First-principles data

elementary step cyclo[CH(SiH)CHCHCHCH]* → cyclo[CH(Si)CHCHCHCH]* + H* on the Si/Ti-terminated Ti5Si3(0001) surface by rev-vdW-DF2 (remark: this method missed its lab check; the program warned about an electronic state; the barrier may be too low, as DFT didn't follow the whole path; the barrier may be far too high, as the path may not begin at the reactant's lowest pose) -> activation energy from the adsorbed reactant 0.57 eV
reaction Ru(CH3)Cp(CO)2* → Ru(CH3)Cp(CO)* + CO* on Ru(0001) precovered with 7.5 NH per nm², 1.59 nm² of surface per periodic cell by optB88-vdW//rev-vdW-DF2 (remark: the same calculation in rev-vdW-DF2 missed its lab check on clean surfaces' barriers; the layer has a lower arrangement that the search missed) -> activation energy from the adsorbed reactant 0.13 eV, TS energy vs. gas-phase reactant -1.89 eV, ΔΔE_TS (covered − clean, each vs. gas phase) 0.69 eV